Task: estimate the HLE16 result for HfSnTi$_{2}$S$_{8}$ (P3m1, #156).
Answer: direction-averaged hole mass m$_{h}$ (harmonic mean) 1.698 m0

Q: What does HSE06+D3(BJ) give for Pt$_{2}$Sn$_{2}$VS$_{10}$ (P$\bar{3}$m1, #164)?
A: The magnetization M is 0.07 μB per atom.

Q: What does DFT-r2SCAN give for Co8BC3 (C2/m) (spins ferromagnetic) (remark: doubtful)?
A: The cell volume per atom is 9.1 A^3/atom.

Task: estimate the DFT-PBEsol result for Hg$_{2}$SnPb$_{2}$Te$_{5}$ (R3m, #160).
Answer: lattice parameter along the a axis 4.412 Å, unit-cell edge length c 53.89 Å, D$_{calc}$ 8.624 g/cc and mean nearest-neighbour distance 3.090 Å